Task: estimate the r2SCAN on r2SCAN+rVV10 geometries result for a surface O atom (bonded to H and Si, and to Fe of the adsorbate; level with the adsorbate-free surface's top heavy atom) beside the adsorbed product of the step O-Fe(C5H5)* + O3 → O-Fe(C5H5O3)* (earlier: FeCp2 binds at O-H and loses Cp as CpH) on silanol-terminated SiO2 (α-cristobalite, (101) face) with 4.9 single ≡Si–OH sites per nm² (at a coverage of 0.61/nm²) (remark: the product may have lower forms).
Answer: Bader charge on O in the ground state -1.45 e

Task: estimate the r²SCAN result for an In atom (with a share of the trapped electrons; neighbours O at 2.09, 2.12, 2.25 and 2.30 Å; nearest metal In at 2.82 Å; 2.74 Å from the defect) at interstitial H (charge -1; as a hydroxyl; nearest metals Ga at 2.5 Å, Ga at 2.6 Å, In at 2.7 Å, In at 3.2 Å and Ga at 3.2 Å) in a-In-Ga-O (cation ratio In:Ga = 1:2) (remark: a learned potential made the glass; metals trap two of the electrons, and in HSE06 such forms are almost never as stable as charge +1).
Answer: change in atomic-sphere s occupancy Δns (same atom, with the defect minus without) 0.09

Task: estimate the r2SCAN+rVV10 result for the band of the antisymmetric C-H stretch of CH3 bonded to N (4 modes per cell) at the reacting site after the step SiMe3(NMe2) → SiMe3* + NMe2* on bare (110)-oriented Cu (1.1 nm² per periodic cell) (remark: such values missed their lab check in r2SCAN+rVV10; the product may have lower forms).
Answer: intensity-weighted mean harmonic frequency 3004 cm^-1, 0→1 transition wavenumber (Morse oscillator estimate) 2858 cm^-1 and harmonic frequency of the deuterated isotopologue (D replacing H) 2226 cm^-1

Task: estimate the r2SCAN+rVV10 on rev-vdW-DF2 geometries result for an ordered monolayer of the alcohol C8H18O (R-OH → RO* + ½ H2, R = octyl) on Mo(110) (clean surface) (remark: not checked against measurements; a small difference, which magnifies errors).
Answer: energy change per molecule added on taking the packing density from 3.58 to 4.09 per nm² (negative if energy is released) -2.3 eV and energy change per molecule added on taking the packing density from 4.09 to 4.77 per nm² (negative if energy is released) -2.0 eV